Calculated properties

1. 2H polytype of MoS2 (P63/mmc) with antimony replacing 6.25% of the sulfur (2.3×10²¹ dopant atoms per cm³), bulk layered material, ordered neutral dopants, lattice constants fixed at pristine r2SCAN+rVV10 values, SOC neglected: TASK on r2SCAN+rVV10 geometries (remark: not checked against measurements; its carriers are neither clearly free nor bound) energy of the conduction valley at K relative to the valley between Γ and K (undoped host) -0.072 eV